First-principles data

When Sn_Ta in B-Ta2O5 (space group No. 15) is calculated with r²SCAN with HSE06 band edges (remark: a further charge may be stable; this method missed its lab check), the highest stable charge state is 0.00 e and the lowest charge state that is stable is -1 e.

We ran ωB97M-V//r²SCAN+rVV10 on the reaction [C2H3O2]* + Mo(cht)(CO)3 → [C2H3O2]Mo(cht)(CO)2* + CO (Mo(cht)(CO)3 = tricarbonyl(cycloheptatriene)molybdenum) at a full inhibitor layer of acetic acid (bound by AcOH + NH2* → C2H3O2* + NH3; 4.3 per nm²), less one molecule per cell, on NH2/NH-terminated amorphous Si3N4 (4.3 NH2/nm², 4.3 NH/nm²) (cell footprint 1.16 nm²) (remark: not checked against measurements; an unconfirmed saddle; its edge-sharing tetrahedra may be unusually reactive; one patch of a glass that a learned potential made; the slab has a lower form) and found that its saddle-point energy relative to the isolated reactants is 0.53 eV and its activation barrier from the adsorbed state is 1.48 eV.

When the (La_Hf + Vac_O) complex in m-HfO2 (O site surrounded by 3 Hf atoms averaging 2.08 Å away, m_tot(q = -1) = 0 μB, m_tot(q = -2) = 1 μB) is calculated with DD-r²SCAN (remark: the host also self-traps holes; such values missed their lab check), the vertical emission energy for radiative capture of a hole by the defect in charge state -2 is 5.13 eV.

We ran HSE06 on orthorhombic Pca21 ZrO2 in which La takes 12.5% of the metal sites by filling one adjacent metal plane after another normal to the a axis and 3.12% of the O atoms are removed to balance the charge (supercell of Zr28La4O62, σ_ij = 0 for all components) (remark: the polar phase is strongly distorted; a more distorted form of the stress-free polar phase is lower; the cell is held, and may deform if free) and found that its mean static relative permittivity at constant strain is 32.6, its ε_aa(0) at fixed strain, a being the long axis is 23.3, its ε_22(0), electronic plus ionic, at fixed strain is 32.0 and its static relative permittivity ε_r along the polar c-axis at constant strain is 42.7.

When a Cl atom (in Cl3Hf; bonded to Hf, and to Rh of the surface; one of 2 alike) of the adsorbed product of the step HfCl4 → HfCl3* + Cl* on bare Rh(111) (coverage 1.01 per nm²) is calculated with r²SCAN ΔSCF on r²SCAN+rVV10 geometries (remark: not checked against measurements; the product may have lower forms), the Cl 2p3/2 core-electron binding energy shift (ΔCEBE) relative to Cl bound to Hf in an isolated HfCl4 molecule once the adsorbate-free substrate's work function is added is -2.23 eV, the initial-state contribution to the Cl 2p3/2 core-level shift relative to Cl bonded to Hf in gas-phase HfCl4, with the work function of the adsorbate-free surface added is 0.50 eV and the final-state effect on the Cl 2p3/2 core-electron binding energy shift from Cl bonded to Hf in gaseous HfCl4, with energy scales aligned by adding the adsorbate-free surface's work function is -2.73 eV.

We ran HSE06+D3(BJ) on an O vacancy near the interface of an amorphous HfO2 layer on a WS2 monolayer (1.1 Å into the amorphous HfO2 from interface 1, total charge +2, reaction: H in the O vacancy + H on a nearby anion → the vacancy + H2) (remark: one path at one site in one model; may include a change elsewhere in the stack; not checked against measurements) and found that its reverse energy barrier is 1.24 eV.

We ran PBE0-D3(BJ)/SMD//B3LYP-D4 on the aqueous cleavage of the In-O bond of In(OH)F(H2O)-OIn(OH)2(H2O) (a cluster model of In2O3) by water (3 further explicit waters, in pure water, hydrolysis) (remark: this method missed its lab check; the change with temperature is unreliable; the metal has fewer neighbors than in many solids, so may react far more easily than its film; the metal may hold too few waters; ωB97M-V's barriers on metals are below measured ones; forms with a further bridge, which can be much lower, were left out) and found that its log10 of the pseudo-first-order Eyring rate constant per bond in s⁻¹ at 80 °C in pure water is 6.6 and its log10 of the pseudo-first-order Eyring rate constant per bond in s⁻¹ at 160 °C in pure water is 7.7.

We ran ωB97M-V//ωB97X-D3(BJ) on the Ag⁻ + OH channel in DEA to Ag(OH) in the gas phase (remark: not checked against measurements) and found that its minimum energy thermochemically required for the reaction at 0 K is 1.36 eV.

When the gas-phase reaction CH3CH(CH3)NCH2 → CH3CHCH3 + CH2N is calculated with ωB97M(2)//PBE0-D3(BJ) (remark: not checked against measurements), the heat of reaction, ΔH, at 298 K is 313.9 kJ/mol.

When the reaction Si-H* + RuCpEt(CO)2 → Si-Ru(C5H5)(CO)2* + C2H6 (RuCpEt(CO)2 = dicarbonyl(cyclopentadienyl)(ethyl)ruthenium) on Si(100)-(2×1):H with one H per dimer atom (1.18 nm² supercell, gas pressure 10 Pa) is calculated with transition-state theory on r²SCAN+rVV10 (remark: this method missed its lab check on sticking probabilities; a lower path may exist; with estimated vibrations), the log10 of the pre-exponential factor for the reaction from the adsorbed state in s⁻¹ at 250 °C is 13.4 and the log10 of the rate constant from the adsorbed state in s⁻¹ at 250 °C is -5.8.

When a Ga atom (bonded to 4 O; 3.87 Å from the defect) at an O vacancy (charge 0; the missing O was bonded to 1 Ga and 2 Zn; nearest metals Ga at 1.5 Å, Zn at 1.7 Å, Zn at 2.8 Å, In at 3.1 Å and Ga at 3.6 Å) in reduced-density amorphous InGaZnO4 (ρ = 4.75 g cm⁻³) is calculated with HSE06 on r²SCAN geometries (remark: such values missed their lab check; a learned potential made the glass), the ⁷¹Ga NMR quadrupolar coupling parameter C_Q is -9.6 MHz.

We ran r²SCAN+rVV10 on rescaled rev-vdW-DF2 geometries on Ir(111) with one top-layer Ir atom replaced by Co (remark: the same calculation in rev-vdW-DF2 missed its lab check on pure metals) and found that its substitutional formation energy referenced to ferromagnetic solid Co and to solid Ir is 0.09 eV and its ΔE_seg (this site minus the equivalent site at 4.4 Å depth) is -0.12 eV.

When wurtzite ZnO with 4.17% of the anions replaced by S (supercell of Zn48O46S2, σ_ij = 0 for all components) is calculated with r2SCAN (remark: not checked against measurements), the cell length a is 3.257 Å and the c lattice parameter is 5.251 Å.

When the reaction Ru(dmbd)(CO)3 → Ru(dmbd)(CO)3* (between the inhibitors; Ru(dmbd)(CO)3 = tricarbonyl(2,3-dimethylbutadiene)ruthenium) at a full inhibitor layer of (dimethylamino)trimethylsilane (bound by SiMe3(NMe2) → SiC5H14N* + ½ H2; 1.9 per nm²) on bare Ru(0001) surface (1.57 nm² supercell, gas pressure 10 Pa) is calculated with transition-state theory on rev-vdW-DF2//r²SCAN+rVV10 (remark: not checked against measurements; from a constrained structure, not a true saddle; the inhibitors move aside, over an unknown barrier; the top may be a constrained point on the way into the layer; with estimated vibrations), the log10 of the rate constant from the adsorbed state in s⁻¹ at 250 °C is -2.1.

When the etch step (*O)2HfF2 + HF(g) + H2O(g) → (*O)HfF3 + *OH + H2O(g) (HF breaking the Hf-O back bond, with H2O as the proton's relay; once the site has reacted with 1 HF; Hf in place of the reacting Si atom; the site also has a dative bond to *OH) on α-cristobalite SiO2(101) with 4.9 single silanols per nm² (1.63 nm² cell) is calculated with transition-state theory on RPBE//r²SCAN+rVV10 (remark: r2SCAN+rVV10 missed its lab check on barriers; a lower path may exist; the products lie above the transition state; the saddle may be that of another motion), the log10 of the rate constant of crossing the barrier in s⁻¹ (from an intermediate, 25 °C) is 4.3, the log10 of the rate constant of crossing the barrier in s⁻¹ (from an intermediate, 250 °C) is 8.2 and the log10 of the rate constant of crossing the barrier in s⁻¹ (from an intermediate, 600 °C) is 10.3.

When the Si(SiH3)2(OH)-GeH3 + CH3C(O)OOH reaction in water (Si-Ge bond oxidation, cluster model of SiGe) (3 extra explicit H2O, [etchant] = 1 M, multistep oxidation pathway) is calculated with PBE0-D3(BJ)/SMD//B3LYP-D4 (remark: this method missed its lab check; the change with temperature is unreliable; ωB97M-V's barriers for Ge and SiGe are far above those from measured etch rates), the log10 k (Eyring, per bond, k in s⁻¹, 80 °C, 1 M etchant) is -0.6.